Formula  System  Method  Remark  Energy of the final state relative to the neutral dangling bond alone and HF in the gas [eV]
a Ge dangling bond (backed by two Ge and one O) near the interface of Al2O3 on Ge(001)  0.9 Å into the Ge from interface 1, the upper (001) face of Ge against Al2O3, total charge 0, reaction: Ge• + HF → Ge-F + H  HISS  one path at one site in one model; the released atom ends up bonded, not free; the products have a lower arrangement; not checked against measurements  -0.47